First-principles data

| crystal | symmetry | case | functional | result |
|---|---|---|---|---|
| PbMg$_4$P$_2$As$_2$ | No. 123 | silicon at the arsenic position (Si$_{As}$) (4-fold site), 1 in every 8 substituted | r2SCAN meta-GGA | substitution energy 0.99 eV |
| SrSbAsO$_6$ | No. 149 | neutral native arsenic interstitial (As$_{i}$), 27-atom simulation cell | optB86b-vdW | net spin moment of the cell 1 μB; largest spin moment on one atom 0.142 μB |